First-principles data

Formula, Case, Functional, Remark, Result
amorphous SiO2 surface bearing 4.1 OH groups per nm², "reaction C2H3O2* + H2O → AcOH + OH* at a full inhibitor layer of acetic acid (bound by AcOH + OH* → C2H3O2* + H2O; 3.4 per nm²), 1.45 nm² cell, gas at 10 Pa", transition-state theory on r2SCAN+rVV10, this method missed its lab check on layers' densities and losses; one patch of a glass that a learned potential made; the loss may only thin the layer; the saddle covers only part of the step; the slab has a lower form, "log10 of the net rate per site in s⁻¹ at 150 °C, for this reaction in the absence of competing ones 1.2; log10 of the net rate per site in s⁻¹ at 250 °C, for this reaction in the absence of competing ones 1.0; log10 of the net rate per site in s⁻¹ at 350 °C, for this reaction in the absence of competing ones 0.9; log10 of the net rate per site in s⁻¹ at 450 °C, for this reaction in the absence of competing ones 0.8"
amorphous Si3N4 with 4.3 NH2 and 4.3 NH per nm², "reaction [C2F3O2]* + Ru(tmm)(CO)3 → [C2F3O2]Ru(tmm)(CO)2* + CO (Ru(tmm)(CO)3 = tricarbonyl(trimethylenemethane)ruthenium) at a full inhibitor layer of CF3COOH (bound by CF3COOH + NH2* → C2O2F3* + NH3; 3.4 per nm²), less one molecule per cell,, 1.16 nm² cell, gas at 10 Pa", transition-state theory on ωB97M-V//r2SCAN+rVV10, not checked against measurements; an unconfirmed saddle; its edge-sharing tetrahedra may be unusually reactive; one patch of a glass that a learned potential made; the separated products may be too high; the slab has a lower form; with estimated vibrations, "log10 of the net rate per site in s⁻¹ at 150 °C, for this reaction in the absence of competing ones -12.2; log10 of the net rate per site in s⁻¹ at 250 °C, for this reaction in the absence of competing ones -9.9; log10 of the net rate per site in s⁻¹ at 350 °C, for this reaction in the absence of competing ones -8.3"
bare Ru(0001), "reaction [C4H9S]* + TiCl4 → Cl* + [C4H9S]TiCl3 at a full inhibitor layer of butanethiol (bound by BuSH → C4H9S* + ½ H2; 5.7 per nm²), less one molecule per cell,, 1.57 nm² cell, gas at 10 Pa", transition-state theory on rev-vdW-DF2//r2SCAN+rVV10, "not checked against measurements; each molecule is taken to wait as the bound ion; from a constrained structure, not a true saddle; the adsorbed precursor is ionized, so this holds only at about one per cell; the products lie above the transition state; the separated products may be too high; the top may be a constrained point on the way into the layer; with estimated vibrations", "log10 of the net rate per site in s⁻¹ at 150 °C, for this reaction in the absence of competing ones -14.9; log10 of the net rate per site in s⁻¹ at 250 °C, for this reaction in the absence of competing ones -8.4; log10 of the net rate per site in s⁻¹ at 350 °C, for this reaction in the absence of competing ones -4.1"
amorphous Al2O3 with 7.2 OH per nm², "reaction O-H* + SiHCl3 → O-SiCl3* + H2, 1.11 nm² cell, gas at 10 Pa", transition-state theory on rev-vdW-DF2//r2SCAN+rVV10, this method missed its lab check on sticking probabilities; a higher saddle may lie on the way; includes a surface proton's move; one patch of a glass that a learned potential made; other bonds change too; the slab has a lower form; with estimated vibrations, "log10 of the net rate per site in s⁻¹ at 150 °C, for this reaction in the absence of competing ones 1.8; log10 of the net rate per site in s⁻¹ at 250 °C, for this reaction in the absence of competing ones 1.3; log10 of the net rate per site in s⁻¹ at 350 °C, for this reaction in the absence of competing ones 1.0; log10 of the net rate per site in s⁻¹ at 450 °C, for this reaction in the absence of competing ones 0.8"
amorphous HfO2 surface bearing 6.7 OH groups per nm², "reaction O-H* + Ru(tmm)(CO)3 → O-Ru(CO)3(tmm·H)* (Ru(tmm)(CO)3 = tricarbonyl(trimethylenemethane)ruthenium) at a full inhibitor layer of bis(dimethylamino)dimethylsilane (bound by SiMe2(NMe2)2 + H* → SiC4H12N* + C2H7N; 1.7 per nm²), 1.19 nm² cell, gas at 10 Pa", transition-state theory on rev-vdW-DF2//r2SCAN+rVV10, "not checked against measurements; one patch of a glass that a learned potential made; the product can fall back, so it assumes a further step that takes 1 s; with estimated vibrations", "log10 of the net rate per site in s⁻¹ at 150 °C, for this reaction in the absence of competing ones -31.2; log10 of the net rate per site in s⁻¹ at 250 °C, for this reaction in the absence of competing ones -28.0; log10 of the net rate per site in s⁻¹ at 350 °C, for this reaction in the absence of competing ones -25.8"
W(110) (clean surface), "reaction HfCp(NMe2)3 → Hf(C5H5)(NMe2)2* + NMe2* (HfCp(NMe2)3 = (cyclopentadienyl)tris(dimethylamido)hafnium) at a full inhibitor layer of benzotriazole (bound by benzotriazole → C6H5N3*; 2.0 per nm²), 1.48 nm² cell, gas at 10 Pa", transition-state theory on optB88-vdW//r2SCAN+rVV10, "not checked against measurements; an unconfirmed saddle; the product can fall back, so it assumes a further step that takes 1 s; with estimated vibrations", "log10 of the net rate per site in s⁻¹ at 150 °C, for this reaction in the absence of competing ones -24.6; log10 of the net rate per site in s⁻¹ at 250 °C, for this reaction in the absence of competing ones -23.5; log10 of the net rate per site in s⁻¹ at 350 °C, for this reaction in the absence of competing ones -22.9"